Computed values

crystal, space group, theory, result
trigonal Sr3Ga3Ge2TaO14, P321, r²SCAN, 4s-projected electron count per Ga site in the occupied bands 0.5; band center ε_4s − E_VBM of occupied Ga states -5.36 eV; 4p-projected electron count per Ga site in the occupied bands 0.7; band center ε_4p − E_VBM of occupied Ga states -3.16 eV; 4s-projected electron count per Ge site in the occupied bands 0.6; band center ε_4s − E_VBM of occupied Ge states -6.55 eV
tetragonal intermetallic Ba2MgAg3Zn4, P-4m2, r²SCAN, 5p-projected electron count per Ba site in the occupied bands 6.0; mean energy of the filled barium 5p states measured from the Fermi level -13.86 eV; 4d-projected electron count per Ag site in the occupied bands 9.9; mean energy of the filled silver 4d states measured from the Fermi level -5.10 eV; 3d-projected electron count per Zn site in the occupied bands 10; mean energy of the filled zinc 3d states measured from the Fermi level -7.47 eV
MoO(HSO4)(SO4), P21/c, r2SCAN+U+rVV10, 4d-projected electron count per Mo site in the occupied bands 3.6; band center ε_4d − E_VBM of occupied Mo states -4.04 eV; 1s-projected electron count per H site in the occupied bands 0.4; band center ε_1s − E_VBM of occupied H states -9.01 eV; 3p-projected electron count per S site in the occupied bands 1.2; band center ε_3p − E_VBM of occupied S states -6.75 eV
Li4Sn3S8, R-3m, r²SCAN, 5s-projected electron count per Sn site in the occupied bands 1.1; band center ε_5s − E_VBM of occupied Sn states -7.65 eV; 5p-projected electron count per Sn site in the occupied bands 2.0; 3p-projected electron count per S site in the occupied bands 4.8; band center ε_3p − E_VBM of occupied S states -1.89 eV
monoclinic Bi4Sb3Te, Pm, r2SCAN+rVV10, 5p-projected electron count per Sb site in the occupied bands 3.4; mean energy of the filled antimony 5p states measured from the Fermi level -2.93 eV; 5s-projected electron count per Te site in the occupied bands 1.9; mean energy of the filled tellurium 5s states measured from the Fermi level -11.67 eV; 5p-projected electron count per Te site in the occupied bands 4.2; mean energy of the filled tellurium 5p states measured from the Fermi level -3.30 eV
monoclinic rubidium tantalum chloride RbTaCl6, C2/c, r2SCAN+rVV10, 4p-projected electron count per Rb site in the occupied bands 6.0; band center ε_4p − E_VBM of occupied Rb states -8.53 eV; 5d-projected electron count per Ta site in the occupied bands 3.2; 3p-projected electron count per Cl site in the occupied bands 5.4; band center ε_3p − E_VBM of occupied Cl states -1.53 eV
monoclinic actinium aluminum vanadium oxide Ac2AlVO6, C2/m, r2SCAN+U, 3d-projected electron count per V site in the occupied bands 3.1; band center ε_3d − E_VBM of occupied V states -2.36 eV; 2p-projected electron count per O site in the occupied bands 4.9; band center ε_2p − E_VBM of occupied O states -3.89 eV
Ba8W3Re2O24, R-3m, r²SCAN, 2p-projected electron count per O site in the occupied bands 4.9; mean energy of the filled oxygen 2p states measured from the Fermi level -3.77 eV
orthorhombic copper scandium telluride Cu3Sc4Te8, Imm2, r2SCAN+rVV10, 3d-projected electron count per Cu site in the occupied bands 9.8; mean energy of the filled copper 3d states measured from the Fermi level -2.36 eV; 3d-projected electron count per Sc site in the occupied bands 1.7; mean energy of the filled scandium 3d states measured from the Fermi level -2.12 eV; 5s-projected electron count per Te site in the occupied bands 1.8; mean energy of the filled tellurium 5s states measured from the Fermi level -10.94 eV
monoclinic potassium thallium yttrium chloride K2TlYCl6, P2_1/c, r2SCAN+rVV10, 3p-projected electron count per Cl site in the occupied bands 5.6; band center ε_3p − E_VBM of occupied Cl states -1.66 eV
monoclinic Sr2MgTeO6, C2/m, r²SCAN, 5s-projected electron count per Te site in the occupied bands 0.6; band center ε_5s − E_VBM of occupied Te states -9.07 eV; 5p-projected electron count per Te site in the occupied bands 1.2; band center ε_5p − E_VBM of occupied Te states -5.19 eV; 2p-projected electron count per O site in the occupied bands 5.2; band center ε_2p − E_VBM of occupied O states -2.06 eV
orthorhombic intermetallic HfRuSn, Pnma, r²SCAN, 5p-projected electron count per Sn site in the occupied bands 2.9; mean energy of the filled tin 5p states measured from the Fermi level -3.55 eV
Au8InAl2, C2/m, r²SCAN, 5d-projected electron count per Au site in the occupied bands 9.7; mean energy of the filled gold 5d states measured from the Fermi level -5.06 eV; 5s-projected electron count per In site in the occupied bands 1.4; mean energy of the filled indium 5s states measured from the Fermi level -5.96 eV; 5p-projected electron count per In site in the occupied bands 2.4; mean energy of the filled indium 5p states measured from the Fermi level -4.00 eV
orthorhombic intermetallic Sc2TaCo3, Cmmm, r²SCAN, 3d-projected electron count per Sc site in the occupied bands 2.0; mean energy of the filled scandium 3d states measured from the Fermi level -2.04 eV; 5d-projected electron count per Ta site in the occupied bands 4.1; mean energy of the filled tantalum 5d states measured from the Fermi level -2.76 eV; 3d-projected electron count per Co site in the occupied bands 7.8; mean energy of the filled cobalt 3d states measured from the Fermi level -2.22 eV
orthorhombic intermetallic CeRh2Sn, Amm2, r²SCAN, 5s-projected electron count per Sn site in the occupied bands 1.3; mean energy of the filled tin 5s states measured from the Fermi level -8.40 eV; 5p-projected electron count per Sn site in the occupied bands 2.6; mean energy of the filled tin 5p states measured from the Fermi level -3.50 eV
trigonal intermetallic CaAu2ZnGa2, P-3m1, r²SCAN, 4p-projected electron count per Ga site in the occupied bands 2.8; mean energy of the filled gallium 4p states measured from the Fermi level -3.26 eV
tetragonal LaYZn2As2O2, P4mm, r²SCAN, 3d-projected electron count per Zn site in the occupied bands 10; band center ε_3d − E_VBM of occupied Zn states -7.45 eV; 4s-projected electron count per As site in the occupied bands 1.7; band center ε_4s − E_VBM of occupied As states -10.78 eV; 4p-projected electron count per As site in the occupied bands 4.4; band center ε_4p − E_VBM of occupied As states -2.64 eV
tetragonal intermetallic BaPt2ZnAl, I-4m2, r²SCAN, 3p-projected electron count per Al site in the occupied bands 2.3; mean energy of the filled aluminum 3p states measured from the Fermi level -3.68 eV
trigonal intermetallic La3Cu2Ag, P-3m1, r²SCAN, 5d-projected electron count per La site in the occupied bands 2.3; mean energy of the filled lanthanum 5d states measured from the Fermi level -1.79 eV; 4f-projected electron count per La site in the occupied bands 0.2; mean energy of the filled lanthanum 4f states measured from the Fermi level -1.39 eV; 3d-projected electron count per Cu site in the occupied bands 9.7; mean energy of the filled copper 3d states measured from the Fermi level -2.97 eV
Ru, -, r²SCAN, 4d-projected electron count per Ru site in the occupied bands 7.1; mean energy of the filled ruthenium 4d states measured from the Fermi level -3.28 eV
orthorhombic rubidium nickel telluride Rb2Ni3Te4, Fmmm, r2SCAN+rVV10, 4p-projected electron count per Rb site in the occupied bands 6.0; band center ε_4p − E_VBM of occupied Rb states -12.19 eV; 3d-projected electron count per Ni site in the occupied bands 9.0; band center ε_3d − E_VBM of occupied Ni states -1.65 eV; 5s-projected electron count per Te site in the occupied bands 1.8; band center ε_5s − E_VBM of occupied Te states -11.71 eV
double perovskite La2CoIrO6, -, r2SCAN+U, 5d-projected electron count per Ir site in the occupied bands 6.7; band center ε_5d − E_VBM of occupied Ir states -3.38 eV; 2p-projected electron count per O site in the occupied bands 4.9; band center ε_2p − E_VBM of occupied O states -3.81 eV
monoclinic Zn2TeO5, C2/c, r²SCAN, 3d-projected electron count per Zn site in the occupied bands 9.9; band center ε_3d − E_VBM of occupied Zn states -4.20 eV; 5s-projected electron count per Te site in the occupied bands 0.7; band center ε_5s − E_VBM of occupied Te states -10.00 eV; 5p-projected electron count per Te site in the occupied bands 1.2; band center ε_5p − E_VBM of occupied Te states -5.78 eV
tetragonal intermetallic Zr2RuPdBi2, I-42d, r²SCAN, 4d-projected electron count per Zr site in the occupied bands 2.9; band center ε_4d − E_VBM of occupied Zr states -1.94 eV; 4d-projected electron count per Ru site in the occupied bands 7.6; band center ε_4d − E_VBM of occupied Ru states -1.85 eV; 4d-projected electron count per Pd site in the occupied bands 9.2; band center ε_4d − E_VBM of occupied Pd states -3.86 eV